First-principles data

According to r2SCAN meta-GGA, Cu4PtRh3 in P2/m (at 12 gigapascals) has a lattice constant a of 5.259 Å, a lattice constant b of 2.644 Å, a lattice constant c of 7.112 Å, a density of 12.73 g/cm³, a mean distance to the nearest neighbour of 2.534 Å and a shortest distance from Cu to its first shell of neighbours of 2.498 Å. According to HSE06+D3, Pt2SnO6 in C2/m has a lattice constant a of 12.52 Å, a lattice constant b of 3.131 Å, a lattice constant c of 5.657 Å, a density of 9.082 g/cm³, a mean distance to the nearest neighbour of 2.018 Å and a β of the conventional cell of 94.21 °.